DFT results

formula & system & functional & remark & Δr(Zn) from the lattice site, q = +1 [Å] & Δr(Zn) from the lattice site, q = 0 [Å] \\
\hline
tetragonal ZrO$_2$ & zinc on the zirconium site ($\mathrm{Zn_{Zr}}$) & DD-RSH-CAM & this charge state isn't settled & 0.25 & 0.17 \\